Task: estimate the r2SCAN+U result for the (100) face of K2NaNiF6 [I4/mmm, no. 139] (terminated by 2 F over K2NaNiF2).
Answer: energy of occupied surface states above the valence band maximum 0.53 eV and directionally averaged tensile surface stress -0.6 N/m

Q: What does r2SCAN give for the (111) surface of Cr3Ir [Pm-3n] (ending in half a plane of Ir over 3 Cr)?
A: The surface energy γ is 2.48 J m⁻².

Task: estimate the HSE06 result for the (101) face of AgCoPtO4 [Imma, no. 74] (terminated by half a plane of Co over Ag, from the bulk band edges).
Answer: ionization energy 5.08 eV

Q: What does r2SCAN give for a configurationally random alloy of Cu2.25Ag0.75AsS4 [Pmn21, no. 31]?
A: The mean nearest-neighbour Cu–S distance is 2.30 Å and the mean nearest-neighbour Ag–S distance is 2.50 Å.